{"compound": "InGaZnO4", "space_group": "P2/m", "system": "Li on Zn's site next to a vacancy of In, with its cations ordered, on the In site with 6 O neighbours at a mean 2.19 Å, net spin 1 μB at charge -1 and 2 μB at charge -2, in a metastable form at charge -1", "method": "DD-r2SCAN", "remark": "may be a broken-symmetry spin state; one charge is never the lowest (negative U); the carrier changes its orbital on the way; such barriers missed their lab check, and real ones can be far lower", "Marcus activation energy for hole capture by the defect in charge state -2 [eV]": 0.02}
{"compound": "amorphous SiO₂ surface with an OH density of 4.1 nm⁻²", "system": "bis(ethylcyclopentadienyl)ruthenium adsorbed on a full inhibitor layer of bis(dimethylamino)dimethylsilane (bound by SiMe2(NMe2)2 + H* → SiC4H12N* + C2H7N; 2.1 per nm²), less one molecule per cell,, 1.45 nm² supercell, gas pressure 10 Pa", "method": "transition-state theory on optB88-vdW//r2SCAN+rVV10", "remark": "not checked against measurements; one patch of a glass that a learned potential made; the reference layer relaxed to a lower form; the slab has a lower form; with estimated vibrations", "log10(θ) at adsorption-desorption equilibrium for the intact molecule, 250 °C, reactions ignored": -2.7}